First-principles data

Task: estimate the DFT (PBEsol) result for LaYMn2Rh2P4 (C222, #21).
Answer: lowest zone-centre optic mode frequency (negative when imaginary) 93.66 cm-1

Q: What does HSE06 hybrid DFT give for C40 TiSi2 (P6222)?
A: The lowest zone-centre optic mode frequency (negative when imaginary) is 150.7 cm-1.